5-layer stack of MoS2 in AbA CaC AcA BaB AbA stacking, site letters run upward through the stack, cations lowercase and anions uppercase by r²SCAN+rVV10 (remark: not checked against measurements) => E_VBM(Γ) − E_vac (top side) -5.476 eV, layer 1 character of the valence-band maximum (bottom layer = 1) 11 %, layer 2 character of the valence-band maximum (bottom layer = 1) 35 %, layer 3 character of the valence-band maximum (bottom layer = 1) 36 %, layer 4 character of the valence-band maximum (bottom layer = 1) 16 %, layer 5 character of the valence-band maximum (bottom layer = 1) 2 %
5-layer stack of WSe2 in AbA BaB AcA CaC AcA stacking, site letters run upward through the stack, cations lowercase and anions uppercase by rev-vdW-DF2 (remark: not checked against measurements) => VBM relative to the vacuum level above -5.104 eV, CB edge position vs. top vacuum level -4.072 eV
a 3-layer stack of H-MoTe2 in AbA BcB CbC stacking, sites lettered from the bottom, anions in capitals by rev-vdW-DF2 with spin-orbit coupling (remark: not checked against measurements) => energy of the valence band top at K measured from the vacuum level above -4.960 eV, layer 1 character of the valence-band maximum (bottom layer = 1) 0.00 %, layer 2 character of the valence-band maximum (bottom layer = 1) 8 %, layer 3 character of the valence-band maximum (bottom layer = 1) 92 %, vacuum-aligned CBM at fractional position 0.60 along Γ→K (top-side vacuum reference) -4.124 eV, contribution of layer 1 from the bottom to the conduction band minimum 31 %
two-layer heterostack of H-WSTe atop MoSe2 with an AbA CbC stacking sequence and Te below and S above the upper layer's W plane, stacking listed bottom to top, anions in uppercase, layers strained to a common in-plane lattice constant by optB86b-vdW (remark: not checked against measurements) => VBM relative to the vacuum level above -5.975 eV, CB edge position vs. top vacuum level -5.296 eV
a stack of WS2, MoS2 and WS2 (bottom to top) in AbA BaB AbA stacking, sites lettered from the bottom, anions in capitals, strained to a common lattice by HSE06 on r²SCAN+rVV10 geometries (remark: not checked against measurements) => E_VBM(Γ) − E_vac (top side) -5.732 eV, layer 1 character of the valence-band maximum (bottom layer = 1) 26 %, layer 2 character of the valence-band maximum (bottom layer = 1) 48 %, layer 3 character of the valence-band maximum (bottom layer = 1) 26 %, E_CBM(K) − E_vac (top side) -4.205 eV, contribution of layer 1 from the bottom to the conduction band minimum 0.00 %
a bilayer of α-In2Se3 (fourfold side down) on α-In2Se3 (fourfold side up) in AcBbA BcCaB stacking, at +4% biaxial strain, sites lettered from the bottom, anions in capitals by rev-vdW-DF2 with spin-orbit coupling (remark: not checked against measurements) => valence band maximum at 0.41 of the way from Γ to M relative to the upper vacuum level -6.598 eV, layer 1 character of the valence-band maximum (bottom layer = 1) 98 %, layer 2 character of the valence-band maximum (bottom layer = 1) 2 %, E_CBM at Γ w.r.t. the vacuum above the top surface -6.246 eV, contribution of layer 1 from the bottom to the conduction band minimum 45 %, contribution of layer 2 from the bottom to the conduction band minimum 55 %
two-dimensional NbOCl2 monolayer with the NbOI2-type lattice, under +4% biaxial strain, relaxed from a polar initial structure by DFT (r2SCAN) (remark: not checked against measurements) => VBM relative to the vacuum level above -6.087 eV, CB edge position vs. top vacuum level -4.767 eV
α-In2Se3-structured Ga2S3 single layer, biaxially strained by -1%, initialized in a polar state and then relaxed, six-coordinate metal layer above the four-coordinate one by HSE06 on r²SCAN+rVV10 geometries (remark: not checked against measurements) => valence band maximum at 0.27 of the way from Γ to M relative to the upper vacuum level -7.438 eV, M-point conduction-band minimum (CBM) measured from the upper-surface vacuum level -4.723 eV
a 3-layer stack of WS2 in AbA BaB AbA stacking, sites lettered from the bottom, anions in capitals by optB86b-vdW (remark: not checked against measurements) => VBM relative to the vacuum level above -5.415 eV, CB edge position vs. top vacuum level -4.189 eV
bilayer HfS2 (antiparallel, AbC AcB stacking), anion sites in capitals, lowest plane first, at a biaxial strain of +2% by HSE06 on r²SCAN+rVV10 geometries (remark: not checked against measurements) => E_VBM(Γ) − E_vac (top side) -7.140 eV, layer 1 character of the valence-band maximum (bottom layer = 1) 53 %, layer 2 character of the valence-band maximum (bottom layer = 1) 47 %, M-point conduction-band minimum (CBM) measured from the upper-surface vacuum level -4.855 eV, contribution of layer 1 from the bottom to the conduction band minimum 48 %, contribution of layer 2 from the bottom to the conduction band minimum 52 %
a parallel bilayer of PtS2 on GaS in AbbA CaB stacking, sites lettered from the bottom, anions in capitals, strained to a common lattice by r²SCAN+rVV10 (remark: not checked against measurements) => E_VBM − E_vac (top-side vacuum, k at 0.23 of Γ→K) -6.284 eV, layer 1 character of the valence-band maximum (bottom layer = 1) 54 %, layer 2 character of the valence-band maximum (bottom layer = 1) 46 %, CBM with respect to the top-surface vacuum level (at 0.46 of the distance from Γ to M) -4.647 eV, contribution of layer 1 from the bottom to the conduction band minimum 3 %, contribution of layer 2 from the bottom to the conduction band minimum 97 %
a stack of WSe2, MoSe2 and WSe2 (bottom to top) in AbA CaC AcA stacking, sites lettered from the bottom, anions in capitals, strained to a common lattice by rev-vdW-DF2 (remark: not checked against measurements) => VBM relative to the vacuum level above -5.184 eV, CB edge position vs. top vacuum level -4.116 eV